First-principles data

Formula; Symmetry; Theory; Result
RuIr; P-3m1, trigonal; PBEsol; "elastic modulus C13 218.8 GPa; elastic modulus C33 710.2 GPa; elastic modulus C44 128.5 GPa; Poisson's ratio from the Hill-averaged bulk and shear moduli 0.291; polycrystalline longitudinal sound velocity 5.870 km s⁻¹; vt (polycrystal) 3.188 km s⁻¹"
ScInGaN₃; P3m1, trigonal; PBEsol; "elastic modulus C13 101.1 GPa; elastic modulus C33 397.4 GPa; elastic modulus C44 94.34 GPa; Poisson's ratio from the Hill-averaged bulk and shear moduli 0.280; polycrystalline longitudinal sound velocity 7.109 km s⁻¹; vt (polycrystal) 3.928 km s⁻¹"
IrCu; P4/mmm, tetragonal; PBEsol; "elastic modulus C13 227.7 GPa; elastic modulus C33 265.4 GPa; elastic modulus C44 117.2 GPa; Poisson's ratio from the Hill-averaged bulk and shear moduli 0.358; polycrystalline longitudinal sound velocity 4.734 km s⁻¹; vt (polycrystal) 2.227 km s⁻¹"
TiMoGe₂; P4mm, tetragonal; r2SCAN; "elastic modulus C13 101.1 GPa; elastic modulus C33 359.2 GPa; elastic modulus C44 68.80 GPa; ħω_p (directional average) 5.168 eV; free-carrier plasma energy in the ab plane 6.010 eV; ħω_p,c 2.809 eV"